MgZrInC (P-6m2), neutral Zr vacancy, 32-atom cell by PBEsol => density of states within about 0.4 eV of the Fermi level 0.405 states/eV per atom
GaAlPAs (R3m, rhombohedral), In replacing Al, 1 in 7 by rSCAN => calculated widest gap near the Fermi level 1.462 eV, calculated gap between filled and empty levels 1.462 eV
TiSSe (P3̄m1, trigonal), atomically thin sheet, 1 layer by PBE+D3(BJ) => cleavage energy 0.47 J/m²
SnPtS₄ (Imma, orthorhombic), neutral O at an interstitial site, 24-atom cell, from the pure elements by SCAN (remark: doubtful: it includes the strain energy of another functional's geometry) => defect formation energy -0.93 eV
Pb₂SeTe (112̄0) surface (R3̄m, rhombohedral), 8.9 Å film by LDA => electron affinity 3.90 eV
KNa₂Cl₃ (010) surface (Immm, orthorhombic), 14.8 Å film by PBE+D3 => ionization potential 6.43 eV
Pb₃Se₂Te (Immm, orthorhombic), neutral Se-on-Pb antisite defect (site 1 of 2), 30-atom cell, from the pure elements by PET-OMAD-S (machine-learned potential) => defect formation energy 1.73 eV
SrAu₂O₄ (I4₁/a, tetragonal), Sc replacing Sr, 1 in 4 by RPBE => calculated widest gap near the Fermi level 1.262 eV, calculated gap between filled and empty levels 0.000 eV